hybrid DFT (HSE06) run on cubic Y2O3 (Ia-3), N on O's site next to N on O's site, charge +1, spin 1/2, about C2 symmetry, nucleus: N with 1 N at 1.38 Å and 3 Y at 2.27 to 2.48 Å, part of the defect and with the most spin, mean of 2 alike finished: nitrogen-14 hyperfine interaction tensor eigenvalue closest to zero = -8.08 MHz, ¹⁴N HFC principal value A_ii (second largest in magnitude) = -9.63 MHz, ¹⁴N HFC tensor principal value of greatest magnitude = 56.4 MHz, core contribution to A_iso(¹⁴N) = -21.8 MHz
r2SCAN + Kubo-Greenwood on PBEsol geometries run on OsSi (Pm-3m, no. 221), chemical (antisite) disorder, long-range order parameter 0.75, where 1 is ordered and 0 random, begun with parallel moments, atoms at rest, averaged over directions, two spin channels in parallel (remark: not checked against measurements; the true value may be far higher, owing to localization; run without spin, though such a defect may be magnetic; spin-orbit coupling, which is left out, would probably raise it; the lattice partly rebuilt itself on relaxing; this functional tends to overestimate metals' moments; relaxed without spin) finished: residual electrical resistivity = 336 μΩ-cm
r2SCAN+rVV10 run on single Sb adatom on the Fe(100) surface (remark: not checked against measurements) finished: adatom adsorption energy E_ads (gas-phase atom as zero, negative if bound) = -4.615 eV
HSE06 on r2SCAN+rVV10 geometries run on O-doped 2H-WSe2 (P63/mmc, 6.25% of Se sites substituted, 2.0×10²¹ cm⁻³), bulk layered crystal, periodic array of neutral dopants, at the undoped r2SCAN+rVV10 lattice, no spin-orbit coupling (remark: not checked against measurements) finished: energy of the lowest split conduction-band-edge level in the doped crystal relative to the undoped edge = -0.090 eV, fraction of conduction-band-edge spectral weight in the lowest of the split levels = 8 %, conduction band edge shift ΔE_c on doping (second-lowest split level) = 0.082 eV, spectral weight of the first excited sublevel of the split conduction band minimum (CBM) = 50 %, energy shift upon doping of the third-lowest level of the split conduction band minimum = 0.176 eV, spectral weight of the third-lowest split conduction-band-edge level = 16 %